First-principles data

O12Sc2Se4Sr in P-1, No. 2
functional: r²SCAN
average net Bader charge per Sr atom: 1.73 e
average net Bader charge per Sc atom: 2.17 e
average net Bader charge per Se atom: 2.09 e
average net Bader charge per O atom: -1.20 e

Pt12ZnGa3 in P4/mmm
functional: r²SCAN
average net Bader charge per Pt atom: -0.32 e
average net Bader charge per Zn atom: 0.81 e
average net Bader charge per Ga atom: 1.00 e

Ag6Ba8Rh in R-3, No. 148
functional: r²SCAN
average net Bader charge per Ba atom: 1.10 e
average net Bader charge per Rh atom: -1.73 e
average net Bader charge per Ag atom: -1.17 e

YZrFe6B4 in Pmmm
functional: r²SCAN
average net Bader charge per Y atom: 1.63 e
average net Bader charge per Zr atom: 1.71 e
average net Bader charge per Fe atom: -0.02 e
average net Bader charge per B atom: -0.81 e

CaLaPt2Zn4 in Amm2, No. 38
functional: r²SCAN
average net Bader charge per Ca atom: 1.39 e
average net Bader charge per La atom: 1.48 e
average net Bader charge per Pt atom: -1.43 e
average net Bader charge per Zn atom: -0.01 e

K2O2Pt in Cmc2_1, No. 36
functional: r²SCAN
average net Bader charge per K atom: 0.81 e
average net Bader charge per Pt atom: 0.62 e
average net Bader charge per O atom: -1.11 e

C6FN2OS4 in Cmc2_1, No. 36
functional: r2SCAN+rVV10
average net Bader charge per C atom: 0.41 e
average net Bader charge per O atom: -1.18 e
average net Bader charge per N atom: -1.34 e
average net Bader charge per S atom: 0.52 e
average net Bader charge per F atom: -0.69 e

Cs4F19H2Hf3Na in P2_1/m, No. 11
functional: r²SCAN
average net Bader charge per Cs atom: 0.94 e
average net Bader charge per Na atom: 0.91 e
average net Bader charge per Hf atom: 2.92 e
average net Bader charge per H atom: 0.75 e
average net Bader charge per F atom: -0.79 e

C2S3TeY6 in C2/m, No. 12
functional: r²SCAN
average net Bader charge per Y atom: 1.79 e
average net Bader charge per C atom: -2.37 e
average net Bader charge per Te atom: -1.38 e
average net Bader charge per S atom: -1.55 e

Cs3KCr2O8 in P-3m1
functional: r²SCAN
average net Bader charge per Cs atom: 0.89 e
average net Bader charge per K atom: 0.87 e
average net Bader charge per Cr atom: 2.17 e
average net Bader charge per O atom: -0.99 e

CsAgNpSe3 in Cmcm
functional: r2SCAN+rVV10
average net Bader charge per Cs atom: 0.80 e
average net Bader charge per Ag atom: 0.18 e
average net Bader charge per Np atom: 1.89 e
average net Bader charge per Se atom: -0.95 e

AuIn4PtSr2 in Amm2, No. 38
functional: r²SCAN
average net Bader charge per Sr atom: 1.37 e
average net Bader charge per Pt atom: -1.50 e
average net Bader charge per Au atom: -1.33 e
average net Bader charge per In atom: 0.02 e

C16H13Br2ClN2O3 in P2_1, No. 4
functional: r2SCAN+rVV10
average net Bader charge per C atom: 0.32 e
average net Bader charge per H atom: 0.11 e
average net Bader charge per O atom: -1.21 e
average net Bader charge per N atom: -1.30 e
average net Bader charge per Br atom: -0.04 e
average net Bader charge per Cl atom: -0.23 e

CaInKTe3 in Cmcm, No. 63
functional: r2SCAN+rVV10
average net Bader charge per K atom: 0.82 e
average net Bader charge per Ca atom: 1.47 e
average net Bader charge per In atom: 0.73 e
average net Bader charge per Te atom: -1.01 e

Ba5BrSe4 in Immm, No. 71
functional: r2SCAN+rVV10
average net Bader charge per Ba atom: 1.37 e
average net Bader charge per Se atom: -1.49 e
average net Bader charge per Br atom: -0.90 e

CaNi2P2Y in P-3m1, No. 164
functional: r²SCAN
average net Bader charge per Ca atom: 1.41 e
average net Bader charge per Y atom: 1.79 e
average net Bader charge per Ni atom: -0.37 e
average net Bader charge per P atom: -1.23 e